First-principles data

crystal & case & functional & remark & result \\
\hline
Hf₀.₅Zr₀.₅O₂ (orthorhombic, (100) orientation) on SiO₂ (amorphous) & Zr atom (bonded to 1 N at 1.95 Å and 6 O at 2.12 to 2.37 Å; bonded to the added N; 1.5 Å into the orthorhombic Hf0.5Zr0.5O2 from the interface) at an O vacancy with added N (charge -1; 0.8 Å into the orthorhombic Hf0.5Zr0.5O2 from the interface) in a stack & HSE06 ΔSCF & atoms' shifts narrowly missed their lab check; one small model of the interface; the alloy is an ordered stand-in & core-level Zr 3d binding-energy shift (relative to the same atom without the defect) -1.07 eV \\
sandwich of non-crystalline ZrO₂ between TiN(001) slabs (oxygen content raised by 5.2 atoms per nm²) & Zr atom (bonded to 6 O at 2.08 to 2.25 Å and 1 N at 2.72 Å; 1.9 Å from the defect's centre; 2.7 Å into the amorphous ZrO2 from the electrode's outer plane) at an O vacancy (2.0 Å into the amorphous ZrO2 from the electrode's outer plane) in a stack & r2SCAN ΔSCF & atoms' shifts narrowly missed their lab check; one small model of the interface; includes a wider rearrangement of the stack; atoms move off their sites; the defect has rebonded away from its first site; a final state screened by an electron from the metal, up to 1 eV under the poorly screened one; the shift's zero is unsure by a few tenths of an eV & core-level Zr 3d binding-energy shift (relative to the mean line 3 to 5.5 Å from the metal in the amorphous ZrO2 without the defect) 0.16 eV \\